Compound & System & Method & Remark & Surface energy (mean of both faces, relative to the crystal and free H2O at 0 K) [J m-2] & Energy with respect to the bulk monoclinic (P21/c) phase and isolated H$_2$O at 0 K [meV per cation] & Bulk energy of the parent phase with respect to monoclinic P21/c bulk [meV per cation] & Cumulative H$_2$O adsorption energy per cell on the initially bare film (negative if energetically favoured) [eV] \\
\hline
a free-standing (101) film of 6 cation layers cut from polar orthorhombic (Pca21) HfO2 & polar axis c, with 3 H2O taken up on each face and 1 × (H⁺ taken off on the positive face and H⁺ added on the negative face) per 36 Å² cell & r2SCAN on r2SCAN+rVV10 geometries & not checked against measurements & -0.15 & 6.1 & 61.7 & -10.132 \\